DFT results

We ran HSE on the (100) face of BaRh2Zn2 in I4/mmm (4.5 Å thick film) (remark: doubtful: it includes the strain energy of another functional's geometry) and found that its surface energy is 0.91 J m-2.
When carbon substituting for silicon (next to 8 Mo and 2 Si) in pentamolybdenum trisilicide (Mo5Si3) in C2/c (1 out of 12) is calculated with GGA-PBEsol, the density of states within about 0.4 eV of the Fermi energy is 0.684 states/eV per atom.
When Zn substituting for Al (site 2 of 2) in HgAl2S4 in I-4 (1 in 16) is calculated with r²SCAN, the substitutional energy is 2.84 eV.
We ran SevenNet-l3i5 (machine-learned potential) on a neutral zinc vacancy (site 1 of 2) in Ca5AuZn4 in P4/mmm (40-atom simulation cell, with respect to the elemental phases) and found that its formation enthalpy is 0.43 eV.
When calcium substituting for magnesium (site 2 of 2) in ordered Mg0.75Cd0.125Zn0.125O in Cmmm (1 out of 12) is calculated with GGA-PBEsol, the substitutional energy is 0.07 eV.
When a neutral palladium vacancy (site 3 of 4) in NbCr2Pd9 in P4/mmm (48-atom simulation cell, with respect to the elemental phases) is calculated with SevenNet-0 (machine-learned potential), the formation enthalpy is 1.29 eV.
We ran GGA-PBEsol on the (110) face of FeCo2Ga in Fm-3m (6.0 Å thick film) and found that its surface energy is 2.38 J m-2.
When vanadium substituting for manganese in TiNbMnRu in P4mm (1 out of 8) is calculated with r²SCAN, the a is 3.066 Å, the unit-cell parameter c is 6.144 Å, the average distance from the dopant site to its 8 nearest neighbors is 2.640 Å and the change in average atomic volume is 0.554 %.
We ran BLYP on antimony substituting for tin in a sheet of tin selenide (SnSe) (1 out of 18) (remark: doubtful) and found that its work function is 2.81 eV.
We ran WC on Mg3SnSSe3 in Cm and found that its V/N is 21.8 Å³/atom.
When a neutral molybdenum vacancy in Ta3Mo in Immm (36-atom host supercell, Ta-rich regime) is calculated with HSE (remark: doubtful: it includes the strain energy of another functional's geometry), the formation enthalpy is 2.93 eV.
When the (100) face of CsAlTe2 in C2/c (11.1 Å thick film) is calculated with GGA-PBEsol, the E_vac − E_VBM is 4.55 eV.